First-principles data

| formula | system | functional | remark | net Ir gain per ALD cycle at a substrate temperature of 100 °C [atoms/nm²] | net Ir gain per ALD cycle at a substrate temperature of 300 °C [atoms/nm²] |
|---|---|---|---|---|---|
| thermal ALD of Ir on Ir(111) using sequential pulses of Ir(EtCp)(CHD), HI and H2 | doses: 10 Pa for 2 s then 100 Pa for 10 s then 100 Pa for 10 s, with 5 s purges, chd: 1,3-cyclohexadiene | a mean-field microkinetic model on optB88-vdW//rev-vdW-DF2 (worse than guessing on published processes) | this model missed its lab check; the model has no sink for the precursor's carbon, so any that stays limits growth; no growth of Ir, with solid C favoured; that may be false, as this functional puts deposition too far uphill; not yet steady | 0.00 | 0.093 |